Compound, System, Functional, Remark, Result
α-cristobalite SiO2(101) surface with 4.9 single silanols/nm², "etch step (*O)3SiH + HF(g) → (*O)2SiHF + *OH (HF breaking the Si-O back bond), 1.63 nm² slab model", r2SCAN+rVV10, -, length of the new Si-F bond in the product 1.59 Å; length of the new O-H bond in the product 0.96 Å
a-Si3N4 surface at coverages of 4.3 nm⁻² for NH2 and 4.3 nm⁻² for NH, "etch step (*N)3SiF + HF(g) + H2O(g) → (*N)2SiF2 + *NH + H2O(g) (HF breaking the Si-N back bond, with H2O as the proton's relay), fourfold-coordinated Si, initially 1.61 Å from F and 1.74/1.74/1.75 Å from its N neighbors, 1.74 Å bond dissociates, 1.16 nm² simulation cell", r2SCAN+rVV10, "its edge-sharing tetrahedra may be unusually reactive; one patch of a glass that a learned potential made; one site of one small amorphous model; the surface is metastable, as it has a lower form", length of the new Si-F bond in the product 1.59 Å; length of the new N-H bond in the product 1.02 Å